GGA-PBEsol gives Al2MgO4 spinel (at 1.5 GPa) a calculated smallest valence-to-conduction band gap at the same k-point of 5.303 eV.
HSE predicts that cubic ZnTe (-3.6% biaxial strain in the (001) plane) has a calculated smallest valence-to-conduction band gap at the same k-point of 2.277 eV. Experimentally, unstrained ZnTe (sphalerite, F-43m) has a band gap of 2.25 eV (at Γ).
HSE06@PBE predicts that PbCdS2 (space group P-4m2) (on the lattice of CdHgS2) has a calculated smallest valence-to-conduction band gap at the same k-point of 1.729 eV.